Simulation summary

We ran r2SCAN+rVV10 on C₆H₁₃Cl₂NO₂PtS in P1̄, No. 2 and found that its mean Bader atomic volume of chlorine is 31.8 Å^3. When ordered Na₀.₇₅Li₀.₂₅At in Cmmm, No. 65 is calculated with r2SCAN+rVV10, the electron effective mass for density of states calculations is 0.21 m₀, the effective density of states in the conduction band at room temperature is 2.4e+18 cm⁻³, the CB1–CB2 separation is 1.17 eV, the effective mass (holes) is 1.4 m₀, the density of states effective mass of holes is 4.2 m₀ and the effective density of states in the valence band at room temperature is 2.1e+20 cm⁻³.